Simulation summary

Formula  Case  Functional  Remark  Out-of-plane polar cation-anion offset in cation plane 7 [Å]  Out-of-plane polar cation-anion offset in cation plane 8 [Å]
w-Al$_{0.67}$Sc$_{0.33}$N(0001) capacitor (Pt(111) electrodes, shorted, V = 0)  8 cation planes thick, ordered alloy with zigzag chains of the rarer cation, fcc Pt strained to fit the film, abrupt single-domain model, with Si in place of all the outermost cations at its top interface, polarized away from the top interface, planes counted from the interface that the polarization points away from  r2SCAN+rVV10  not checked against measurements  0.51  0.56